Computed values

amorphous In-Ga-Zn oxide (In:Ga:Zn = 2:2:1), Ga atom (neighbours O at 1.85, 1.88, 1.91 and 2.01 Å; H at 1.63 Å; nearest metal In at 2.98 Å; 1.63 Å from the defect) at interstitial H (charge -1; as H on metal; nearest metals Ga at 1.6 Å, In at 1.9 Å, Ga at 2.7 Å, Zn at 3.1 Å and Ga at 3.2 Å) by r²SCAN (remark: such values missed their lab check; a learned potential made the glass; usually not the lowest form at this charge) -> C_Q (e²qQ/h) of ⁷¹Ga -16.9 MHz, electric field gradient asymmetry parameter 0.09
bare (001) face of TiSi<sub>2</sub> in the C54 structure (Strukturbericht notation), MoF6 adsorbed, 1.57 nm² cell by r2SCAN+rVV10 (remark: a lower, reacted state exists; includes a rearrangement of the surface; the adsorbed molecule has a nearly broken bond; the slab has a lower form) -> d<sub>min</sub>(Mo_molecule–Si_surface) 2.42 Å, d<sub>min</sub>(F_molecule–Si_surface) 1.73 Å, d<sub>min</sub>(F_molecule–Ti_surface) 1.97 Å, maximum fractional increase in the molecule's Mo-F bond length upon adsorption 21 %, net charge of the adsorbed molecule by Bader charge analysis -2.42 e
H-terminated Si(111) with one H per top-layer Si atom, etch step (*Si)2SiBr2 + Br2(g) → (*Si)SiBr3 + *SiBr (Br2 breaking the Si-Si back bond; once the site has reacted with 1 HBr), 1.15 nm² cell by HSE06-D3(BJ)//r2SCAN+rVV10 (remark: not checked against measurements; a ligand bridges two atoms, which the equation doesn't show; other bonds change too) -> reaction energy from the separated reactants to the product 0.19 eV
clean Cu(111), N atom (bonded to C) of intact adsorbed CN, coverage 1.14 per nm² by r2SCAN on r2SCAN+rVV10 geometries -> Q<sub>Bader</sub> of N (ground state) -1.13 e, Bader charge on N in the core-hole state, including the charge of the hole -1.10 e, Bader electrons gained by the adsorbate upon core-hole creation (overestimates the charge transfer) 0.76
transition-state structure for vapor-phase formation of W(OC<sub>6</sub>H<sub>5</sub>)F<sub>5</sub> and HF from WF<sub>6</sub> and C<sub>6</sub>H<sub>5</sub>OH, singlet path; second reactant: a molecular model of a phenolic hydroxyl; surface modeled: an oxidised carbon mask, or a resist by ωB97X-D3(BJ) -> breaking W–F bond length 2.23 Å, W-F Mayer bond order (breaking bond) 0.45, breaking H–O bond length 1.28 Å, H-O Mayer bond order (breaking bond) 0.33, interatomic distance R(W-O) of the incipient bond 2.04 Å, Mayer bond order (MBO) of the W–O bond being formed 0.76
α-cristobalite SiO<sub>2</sub>(101) surface with 4.9 single silanol groups per nm², band of the umbrella of CH3 bonded to Si (mixed with the rock of CH3 bonded to N; 2 modes per cell) at the reacting site after the step O-H* + SiMe2(NMe2)2 → O-SiMe2(NMe2)* + HNMe2, 1.6 nm² cell by r2SCAN+rVV10 (remark: the product may have lower forms) -> relative weight of the specified vibration in the band 64 %
vacuum-separated Hf<sub>0.5</sub>Zr<sub>0.5</sub>O<sub>2</sub> (011) slab containing 8 cation planes and constructed from the non-centrosymmetric orthorhombic structure (space group Pca2_1), polar axis c, Hf and Zr in alternate planes, with 1 NH3 taken up on each face per 37 Å² cell by one-shot HSE06 on r2SCAN+rVV10 orbitals and geometries (remark: not checked against measurements; it may have no barrier to the lower form; sensitive to the arrangement of H; only metastable; the k-mesh can miss a band edge) -> ionization energy I at the face with positive polarization charge 4.36 eV, IP on the negative side of the polarization 6.44 eV, electron affinity of the positive polar surface 1.28 eV, P− surface electron affinity 3.36 eV, calculated E<sub>g</sub> (counting any surface states) 3.1 eV
rutile TiO<sub>2</sub> with 1 Ti replaced by Al and 1 interstitial hydrogen in a supercell of 8 formula units, lowest arrangement found, (101) film clamped to the lattice of MoO2, space group P1, the ideal rutile cell's axes, single domain at 0 K and fixed strain by PBEsol (remark: the same calculation in r2SCAN+rVV10 missed its lab check; for one orientation of the dopants; the cell is polar, so this may be a frozen ferroelectric's response; undoped rutile TiO2 comes out much too soft) -> effective dielectric constant perpendicular to the film plane over a ±1 MV/cm field range 74.3, out-of-plane induced polarization at 1 MV/cm (stiffer sense) 6.36 μC/cm², electrostatic energy density stored at 1 MV/cm in the dielectrically stiffer direction along the film normal 3.14 J/cm³
gaseous GeO(OH), name: hydroxooxogermanium by ωB97X-D3(BJ) -> harmonic wavenumber of normal mode 1 of 6 in order of increasing frequency 173 cm⁻¹, harmonic wavenumber of normal mode 2 of 6 in order of increasing frequency 395 cm⁻¹, harmonic wavenumber of normal mode 3 of 6 in order of increasing frequency 693 cm⁻¹, harmonic wavenumber of normal mode 4 of 6 in order of increasing frequency 723 cm⁻¹, harmonic wavenumber of normal mode 5 of 6 in order of increasing frequency 880 cm⁻¹, harmonic wavenumber of normal mode 6 of 6 in order of increasing frequency 3839 cm⁻¹
clean W(110), reaction [C6H5N]H* + HfCp2Me2 → [C6H5N]Hf(C5H5)2Me* + CH4 (HfCp2Me2 = bis(cyclopentadienyl)dimethylhafnium) at a full inhibitor layer of aniline (bound by aniline → C6H6N* + ½ H2; 2.0 per nm²), 1.48 nm² cell by r2SCAN+rVV10 (remark: not checked against measurements) -> apparent barrier (transition state vs. separated reactants) -0.03 eV, activation barrier from the adsorbed state 0.97 eV, reaction energy with the products still adsorbed, referenced to the separated reactants -2.01 eV, energy of the separated products relative to the separated reactants -1.84 eV
the reaction RuF5* + AlH3* → AlH3F* + RuF4* on Al-terminated RuAl(100) by harmonic transition-state theory on r2SCAN+rVV10//rev-vdW-DF2 (remark: the same calculation in rev-vdW-DF2 missed its lab check on barriers) -> 200 °C forward rate constant per site at unit coverages, log10(k/s⁻¹) 3.6, 300 °C forward rate constant per site at unit coverages, log10(k/s⁻¹) 5.3, 400 °C forward rate constant per site at unit coverages, log10(k/s⁻¹) 6.6, lg(k<sub>rev</sub>/s⁻¹) at 300 °C, site-normalised, unit coverages -16.0
gas-phase ligand-exchange reaction B(CH<sub>3</sub>)<sub>3</sub> + SiH<sub>2</sub>Cl<sub>2</sub> → BCl(CH<sub>3</sub>)<sub>2</sub> + SiH<sub>2</sub>ClCH<sub>3</sub> by ωB97X-D3(BJ) -> ΔS of reaction at 1 bar and 298 K 12.6 J/(mol K), zero-point energy correction to the reaction enthalpy 0.6 kJ mol⁻¹
bare Mo(110), Mo(C6H6)2 adsorbed on a full inhibitor layer of acetylacetone (enol) (bound by Hacac → C5H7O2* + ½ H2; 3.3 per nm²), less one molecule per cell,, 1.54 nm² cell, gas at 10 Pa by transition-state theory on optB88-vdW//r2SCAN+rVV10 (remark: not checked against measurements; a structure isn't fully relaxed; with estimated vibrations) -> lg θ<sub>eq</sub> for molecular adsorption at 250 °C, with no reactions considered -4.5
NH<sub>2</sub>/NH-terminated β-Si<sub>3</sub>N<sub>4</sub>(0001) with 6.0 NH<sub>2</sub> nm⁻² and 6.0 NH nm⁻², surface N atom (bonded to H and Si, and to C of the adsorbate; accepting an H bond from N, donating an H bond to N; level with the adsorbate-free surface's top heavy atom) beside reacted CH2 (turned into CH3 (with H from the slab, on N)), coverage 0.67 per nm² by r2SCAN+rVV10 (remark: other products may be lower) -> bond length d(N-H) 1.01 Å, bond length d(N-Si) 1.73 Å, surface–adsorbate N–C bond length 1.46 Å, H-bond distance as acceptor, measured to the H on the donor N 2.27 Å, H···N distance as donor D in D–H···N 2.09 Å
an O vacancy in a stack of monoclinic HfO2(001) between Ti3AlC(001) electrodes, 2.0 Å from the electrode's outer plane at interface 2, at a site bonded to 1 Al + 2 Hf, 7.5×10¹³ per cm² by LAK (remark: one site in one model; only its sign was checked against measurements) -> change in electron barrier height, ΔΦ<sub>B</sub>,n (positive = higher EWF) 0.09 eV
the reaction Ni(CH3C(CH2)CH3)(tmeda)Cl* → Ni(tmeda)Cl* + CH3C(CH2)CH3* on Al/Ni-terminated NiAl(110), tmeda: tetramethylethylenediamine by RPBE//rev-vdW-DF2 (remark: further bonds break past the saddle) -> activation barrier relative to the adsorbed reactant 0.86 eV
16-formula-unit anatase TiO<sub>2</sub> cell containing 2 Er_Ti and 1 oxygen vacancy (V_O), lowest arrangement found, stress-free, space group P1, the ideal anatase cell's axes a ≤ b by PBEsol (remark: the same calculation in r2SCAN+rVV10 missed its lab check; the anatase cell is probably only metastable; functionals disagree on whether it's polar; the cell is polar, so this may be a frozen ferroelectric's response) -> a-axis soft-mode frequency 237 cm⁻¹, wavenumber of the soft transverse optical phonon polarised along b 245 cm⁻¹, soft phonon frequency for polarization along c 350 cm⁻¹, relative contribution of the soft mode to the lattice dielectric constant along a 0.28, Δε<sub>soft</sub>/ε<sub>ion</sub> along b 0.25, soft-mode fraction of the ionic dielectric constant along c 0.11
the gas-phase dissociation ZrMeF → ZrMe + F by PBE0-D3(BJ)//ωB97X-D3(BJ) (remark: not checked against measurements; a ground state's spin is unsure) -> bond dissociation energy at 0 K 6.70 eV
oxygen vacancy in 4:2:3 amorphous In-Ga-Zn oxide (In:Ga:Zn cation ratio), Fermi level at the conduction band minimum, against ½O2 by HSE06 (remark: a learned potential made the glass; not checked against measurements) -> SD over samples of E<sub>f</sub>,min + E<sub>m</sub>,LR, q = +2 0.19 eV
the aqueous cleavage of the Si-Si bond of Si(OSiH3)(SiH3)2-SiH3 (a cluster model of silicon under its native oxide) by water, 3 further explicit waters, in pure water, associative path by ωB97M-V/C-PCM//B3LYP-D4 (remark: this method missed its lab check; the change with temperature is unreliable; a lower path may exist) -> decadic logarithm of the Eyring–Polanyi rate per bond in s⁻¹ at 80 °C in neat water -6.6, decadic logarithm of the Eyring–Polanyi rate per bond in s⁻¹ at 160 °C in neat water -4.6
AlN in P6<sub>3</sub>mc, (10-10) cleavage through a layer of interstitial He, wurtzite structure, 1.62 He per nm² or 1 per 4 primitive cells of the plane, neutral cell, cut between atomic planes 1.79 Å apart, with Al and N outermost on both sides, with He on the relaxed surface after cleaving by r²SCAN (remark: the guest has left the surface) -> He Bader charge 0.00 e
4H-CSi in P6<sub>3</sub>mc, F–vacancy complex (FC–VSi), 4H polytype, charge +1, spin 1, on the hexagonal site of Si and the quasi-cubic site of C, about Cs symmetry, nucleus: C with 3 Si at 1.83 Å, with the most spin, mean of 3 alike by r2SCAN on HSE06 geometries (remark: in a test radical the isotropic part was over 25% off the all-electron value) -> A<sub>iso</sub>(¹³C) 84.1 MHz, b(¹³C) (where A∥ = a + 2b) 23.8 MHz
CNH* dissociation into NH* and C* on Ni(111) by harmonic transition-state theory on rev-vdW-DF2 (remark: this method missed its lab check on barriers) -> 200 °C forward rate constant, log10(k/s⁻¹) -4.9, 300 °C forward rate constant, log10(k/s⁻¹) -2.0, 400 °C forward rate constant, log10(k/s⁻¹) -0.1, lg(k<sub>rev</sub>/s⁻¹) at 300 °C, site-normalised, unit coverages 1.0
methyl-terminated OSG (SiCOH) with Me/Si ≈ 0.67 (Si<sub>27</sub>C<sub>18</sub>O<sub>45</sub>H<sub>54</sub> cell), reaction Si-O + HBr → Si-Br + H-O of one molecule with one Si-O bond, at one 1.65 Å bond picked for a low transition state, with the attacked Si bonded to 3 O and 1 C, and the leaving O to 2 Si at an angle of 127° to the bond, before the molecule comes by r2SCAN+rVV10 (remark: the glass is a bond-switching model) -> QTAIM charge of the attacked Si center 3.14 e, Bader charge q(O) of the leaving atom -1.65 e